Zn(C2H5) adsorbed on Co(0001) was studied in rev-vdW-DF2, where its d(Zn_ads–Co_surf), shortest equals 2.53 Å, its adsorbate Zn–C bond length equals 1.97 Å, its adsorbate C–H bond length equals 1.10 Å and its intra-adsorbate C–C bond length equals 1.53 Å.